compound & system & method & remark & onset of the O K-edge absorption (where the cross-section reaches 0.25 Mb) [eV] & centroid of the O K-edge absorption (over 528 to 548 eV) [eV] & peak energy of the O K-edge absorption (1st of 4 peaks) [eV] & peak energy of the O K-edge absorption (2nd of 4 peaks) [eV] & peak energy of the O K-edge absorption (3rd of 4 peaks) [eV] & peak energy of the O K-edge absorption (4th of 4 peaks) [eV] \\
\hline
amorphous multicomponent oxide with In, Ga and Zn cations in a mole ratio of 1:4:1 & O atom (neighbours Ga at 1.86 Å (which has 4 O), Ga at 1.87 Å (4 O), In at 2.18 Å (5 O)), defect-free, melt-quenched sample 3, broadened by 1 eV, energy scale aligned to the experimental peak of ZnO & r2SCAN with a full core hole & such values missed their lab check; a learned potential made the glass & 532.83 & 538.70 & 534.4 & 536.3 & 538.3 & 546.0 \\